First-principles data

## otherwise clean Ge(001)-2×1 under −3.0% in-plane strain, reaction SiH2* → SiH* + H* (decomposition of an adsorbed fragment; the group's H moves to a surface Ge atom that is bonded to its site) bridging neighbouring atoms of two dimers in one row (Ge and Ge), surface cell area 2.41 nm²
r2SCAN+rVV10 results
remark: not checked against measurements; a state with two lone dangling bonds may have a lower, spin-polarized form
E_rxn: 0.48 eV

## reaction Al(N(CH3)2)3I* → Al(N(CH3)2)3* + I* on Al/Cu-terminated θ-CuAl2(101)
r2SCAN+rVV10//rev-vdW-DF2 results
remark: this method puts whole depositions too far uphill
reaction energy at infinite separation of the adsorbed species: -0.49 eV

## reaction Hf(CH3)2(Cp)* → Hf(CH3)2* + (Cp)* on Si-terminated HfSi(210) (axes b < c < a)
r2SCAN+rVV10//rev-vdW-DF2 results
remark: this method puts whole depositions too far uphill
reaction energy at infinite separation of the adsorbed species: 0.98 eV

## SiH2I2(a) → SiH2I(a) + I(a) on Si-terminated Mo3Si(110) predosed to a coverage of 7.4 Br atoms/nm², 1.35 nm² surface supercell
optB88-vdW//rev-vdW-DF2 results
remark: not checked against measurements; the layer rearranges into a higher form than its reference, and a lower one may exist
reaction energy at infinite separation of the adsorbed species: 1.25 eV

## dissociation of adsorbed HCOOH into adsorbed CHOH and O on CH2CHCHCH2-precovered Mo(110) (1.8 CH2CHCHCH2 per nm²), 1.12 nm² surface supercell
optB88-vdW//rev-vdW-DF2 results
remark: not checked against measurements; the layer has a lower arrangement that the search missed
reaction energy at infinite separation of the adsorbed species: -1.11 eV

## the reaction Ni(cyclo[CCHCHCHCH])(Cp)* → Ni(Cp)* + cyclo[CCHCHCHCH]* on Al-terminated Ni2Al3(10-11)
r2SCAN+rVV10//rev-vdW-DF2 results
remark: this method puts whole depositions too far uphill
reaction energy at infinite separation of the adsorbed species: -0.84 eV

## SiH3Cl* dissociating to SiH2Cl* + H* on Co/Si-terminated CoSi(100) at 0.6 iPr-dad/nm², 1.56 nm² cell, iPr-dad: 1,4-diisopropyl-1,4-diazabutadiene
optB88-vdW//rev-vdW-DF2 results
remark: not checked against measurements; it may split as it lands
reaction energy at infinite separation of the adsorbed species: -0.15 eV

## reaction Pt(CH2CHCH2)2* + O* → Pt(CH2CHCH2)(CH2CCH2)* + OH* on the Pt(111) surface
optB88-vdW//rev-vdW-DF2 results
remark: this method puts whole depositions too far uphill
reaction energy at infinite separation of the adsorbed species: 0.07 eV